Calculated properties

Q: What does r2SCAN with HSE06 band edges give for the Cr–CdS(0001) interface (remark: this method failed a lab check: a barrier's change between two contacts on one III–V crystal; this method failed a lab check: a barrier's change between two nitrides or other such compounds on Si or Ge)?
A: The n-type Schottky barrier is -0.0394 eV and the p-type Schottky barrier is 2.20 eV.

Task: estimate the r2SCAN+rVV10 with HSE06 band edges result for FeB(110) on Bi2O2S(011) (remark: this method failed a lab check: a barrier's change between two metals on one substrate).
Answer: n-type Schottky barrier -0.411 eV and p-type Schottky barrier 1.75 eV

Task: estimate the r2SCAN+rVV10 with HSE06 band edges result for Ir(110) on Zn2V2O7(021) (remark: this method failed a lab check: a barrier's change between two metals on one substrate).
Answer: n-type Schottky barrier 0.269 eV and p-type Schottky barrier 3.18 eV

Task: estimate the r2SCAN+rVV10 with HSE06 band edges result for IrO2(101) on SrGeTeO6(11-20) (remark: this method failed a lab check: a barrier's change between two metals on one substrate).
Answer: n-type Schottky barrier 2.69 eV and p-type Schottky barrier 2.56 eV

Task: estimate the r2SCAN with HSE06 band edges result for Tl on Si(110).
Answer: n-type Schottky barrier 0.710 eV and p-type Schottky barrier 0.409 eV

Q: What does r2SCAN+rVV10 with HSE06 band edges give for I4/mmm Pa(110) on P-3m1 PtS2(0001) (remark: this method failed a lab check: a barrier's change between two metals on one substrate)?
A: The n-type Schottky barrier is 0.573 eV and the p-type Schottky barrier is 0.627 eV.

Q: What does r2SCAN+rVV10 with HSE06 band edges give for Ti2AlC(0001) on hexagonal BN(0001) (remark: this method failed a lab check: a barrier's change between two metals on one substrate)?
A: The n-type Schottky barrier is 1.87 eV and the p-type Schottky barrier is 3.65 eV.

Q: What does r2SCAN+rVV10 with HSE06 band edges give for monolayer WS2 on ZrSiS (remark: this method failed a lab check: a barrier's change between two contacts, against spectra)?
A: The n-type Schottky barrier is 1.07 eV and the p-type Schottky barrier is 1.00 eV.